Calculated properties

beta-tin(II) tungstate (201), O-terminated, with O, Sn (out of SnO), O (out of SnO) and SnW beneath, from the bulk band edges / DFT-r2SCAN / electron affinity 2.85 eV
scandium molybdenum oxide Sc3MoO7 (C2221), (110) facet, O-terminated, with 2 O and 2 Sc beneath, from the bulk band edges / r2SCAN+U / electron affinity 4.61 eV
silver(II) fluorosulfate (010) (P21/c), terminated by half a plane of F, with O, half a plane of O, S, S, O, O, 2 O (out of 3 O), half a plane of F and 2 Ag beneath, from the bulk band edges / DFT-HSE06 / electron affinity 7.33 eV
strontium hafnium vanadium oxide SrHfV2O8 (C2/m), (001) facet, terminated by half a plane of Sr, with O beneath, from the bulk band edges / DFT-r2SCAN / electron affinity 2.25 eV
FeS6F2 (011) (P-1), S-terminated, with S and F beneath, from the bulk band edges / r2SCAN+rVV10 / electron affinity 3.77 eV
GeAsTe3 (P-31m), (10-13) surface, ending in Te over Te, half a plane of Ge, Te, As, Te and Te, from the bulk band edges / DFT-HSE06 / electron affinity 4.24 eV
K-Cd-Pb compound K2CdPb (Cmcm), (001) facet, terminated by half a plane of Cd, with K2Pb beneath, from the bulk band edges / DFT-r2SCAN / electron affinity 2.91 eV
barium tin oxide Ba4Sn3O10 (I4/mmm), (105) facet, terminated by half a plane of Ba2O, with O beneath, from the bulk band edges / DFT-HSE06 / electron affinity 2.27 eV
yttrium silver tin selenide YAgSn2Se4 (P2/m), (100) facet, terminated by half a plane of YSn, with 2 Se beneath, from the bulk band edges / DFT-HSE06 / electron affinity 3.34 eV
K2Zn(NH2)4 (P-1), (100) surface, ending in 3 H (out of 4 H) over half a plane of N, N, H (out of 4 H) and Zn, from the bulk band edges / DFT-r2SCAN / electron affinity 1.90 eV
Ba2ZnSi2O7 (010) (C2/c), terminated by 2 Ba, with 2 O beneath, from the bulk band edges / DFT-r2SCAN / electron affinity -0.86 eV
barium nickel oxide Ba6Ni5O15 (R32), (10-11) facet, O-terminated, with BaNi beneath, from the bulk band edges / r2SCAN+U / electron affinity 2.83 eV
open-framework elemental silicon (Si24), (010) facet, Si-terminated, with Si and Si beneath, from the bulk band edges / DFT-r2SCAN / electron affinity 4.25 eV; vs observed: Si (cubic, Fd-3m): electron affinity 4.05 eV
CaGe4O9 (001) (C2), O-terminated, with Ge beneath, from the bulk band edges / DFT-HSE06 / electron affinity 3.86 eV
meyerhofferite (CaB3O3(OH)5·H2O), (001) facet, H-terminated, with H and O3H2 beneath, from the bulk band edges / DFT-HSE06 / electron affinity 0.20 eV
monoclinic gadolinium orthoniobate (11-1), O-terminated, with Gd beneath, from the bulk band edges / DFT-HSE06 / electron affinity 1.30 eV
La2Te4O11 (C2/c), (001) surface, ending in half a plane of O over Te, from the bulk band edges / DFT-HSE06 / electron affinity 1.58 eV
AgGaSeS (I212121), (011) surface, ending in Ag over Se, from the bulk band edges / DFT-r2SCAN / electron affinity 4.35 eV
orthorhombic diruthenium trisilicide (110), Si-terminated, with Si and Si beneath, from the bulk band edges / DFT-HSE06 / electron affinity 3.94 eV
BaO3 (Aea2), (011) surface, ending in half a plane of Ba over half a plane of O and O, from the bulk band edges / DFT-r2SCAN / electron affinity 0.60 eV
BaO (P63/mmc), (10-10) surface, ending in BaO over BaO, from the bulk band edges / r2SCAN+rVV10 / electron affinity 0.71 eV; vs observed: BaO (Fm-3m): electron affinity 1 eV (single crystal, approximate value, optical)
zinc iron fluoride ZnFeF4 (Cmmm), (010) facet, F-terminated, with ZnFeF2 beneath, from the bulk band edges / DFT-HSE06 / electron affinity 3.07 eV
cobalt sulfoantimonide (001) (Pbca), S-terminated, with Co beneath, from the bulk band edges / DFT-HSE06 / electron affinity 4.28 eV
Cu2ZnSiSe3S (001) (Cm), terminated by half a plane of Cu, with 2 Se beneath, from the bulk band edges / DFT-HSE06 / electron affinity 3.27 eV
γ-tantalum oxide nitride (110), O-terminated, with N beneath, from the bulk band edges / DFT-r2SCAN / electron affinity 4.16 eV
AgInTe2 (I-42d), (101) surface, ending in Ag over Te and Ag, from the bulk band edges / DFT-HSE06 / electron affinity 4.40 eV
ordered Cd0.25Zn0.75Se (100) (P-4m2), CdZnSe2-terminated, with Zn2Se2 beneath, from the bulk band edges / r2SCAN+rVV10 / electron affinity 4.35 eV
AuAsO4 (C2/c), (10-1) surface, ending in O over O and AuAs, from the bulk band edges / DFT-HSE06 / electron affinity 5.73 eV
copper molybdenum oxide Cu2MoO5 (C2/m), (10-1) facet, O-terminated, with O beneath, from the bulk band edges / DFT-r2SCAN / electron affinity 5.80 eV
M-LiTa3O8 (010), terminated by 2 O, with 2 O and 2 Ta beneath, from the bulk band edges / DFT-HSE06 / electron affinity 5.30 eV
magnesium zinc molybdenum nitride Mg2ZnMoN4 (I-42m), (101) facet, terminated by half a plane of Zn, with N beneath, from the bulk band edges / DFT-HSE06 / electron affinity 2.70 eV
tungsten molybdenum oxide W11MoO36 (Pmmm), (001) facet, terminated by half a plane of O, with O, W2O2, O, 2 O, WO, 2 O, O, W2O2, O, 2 O, WO, 2 O, O, W2O2, O, 2 O and WO beneath, from the bulk band edges / DFT-r2SCAN / electron affinity 6.85 eV